Calculated properties

[DFT-r2SCAN] CeRh intermetallic (space group Cmcm): room-temperature resistivity = 25.1 μΩ-cm